At the HSE06 level, P<sub>8</sub>O<sub>19</sub> in Pm shows a theoretical VBM–CBM gap of 6.74 eV.
According to r2SCAN, AlTaO<sub>4</sub> in P2<sub>1</sub>/c has a theoretical VBM–CBM gap of 2.93 eV.
At the DD-r²SCANH with spin-orbit coupling level, In<sub>3</sub>AsSe<sub>2</sub>I<sub>2</sub> in Imm2 shows a theoretical VBM–CBM gap of 1.63 eV.
At the HSE06 level, SrI<sub>2</sub> in Pnnm shows a theoretical VBM–CBM gap of 4.87 eV.
As measured, TlBiS2 (R-3m) has a band gap of 0.4 eV. According to HSE06, TlBiS<sub>2</sub> in P6<sub>3</sub>/mmc has a theoretical VBM–CBM gap of 0.92 eV.
According to HSE06, NaSi<sub>3</sub>BO<sub>8</sub> in P-1 has a theoretical VBM–CBM gap of 7.17 eV.
At the HSE06 level, K<sub>3</sub>Ag<sub>3</sub>Sb<sub>2</sub> in R-3m shows a theoretical VBM–CBM gap of 1.74 eV.
At the r²SCAN+D4 level, HgScSI in Pmmn shows a theoretical VBM–CBM gap of 0.00 eV.